## O-covered Mo(110) (0.50 ML, threefold sites, 2×1), surface Mo atom (bonded to O and 10 Mo, and to C of the adsorbate; 1.0 Å below the adsorbate-free surface's top heavy atom) beside intact adsorbed CO, coverage = 0.89/nm2
r2SCAN ΔSCF on r2SCAN+rVV10 geometries results
core-level Mo 3d5/2 binding energy (from the Fermi level, calibrated to one measured line): 228.04 eV
core-level Mo 3d5/2 binding-energy shift (relative to the substrate's own line): 0.15 eV
initial-state part of the Mo 3d5/2 shift (relative to the substrate's own line): 0.22 eV
final-state (screening) part of the Mo 3d5/2 shift (relative to the substrate's own line): -0.07 eV